Computed values

baddeleyite-type hafnium(IV) oxide, Auᵢ center, charge +1, atom: Au with 6 O at 2.07 to 2.60 Å and 4 Hf at 2.65 to 2.83 Å, part of the defect by r2SCAN ΔSCF (remark: such values missed their lab check, which had only other elements; the frozen core may make Au's shifts too large) -> Au 4f BE shift referenced to the gold-on-hafnium defect with charge -3 1.78 eV, initial-state component of the Au 4f XPS chemical shift, referenced to gold substituting for hafnium in the -3 charge state 1.85 eV, final-state relaxation contribution to the Au 4f BE shift (reference: Au on the Hf sublattice at charge -3) -0.07 eV
beta-Si3N4 (P63/m), Au on Si's site, charge -1, atom: Au with 4 N at 1.97 to 2.22 Å, part of the defect by HSE06 ΔSCF on r2SCAN geometries (remark: such values missed their lab check, which had only other elements; the ground state's spin is unsure; the frozen core may make Au's shifts too large) -> Au 4f BE shift referenced to the gold-on-silicon defect with charge -3 3.02 eV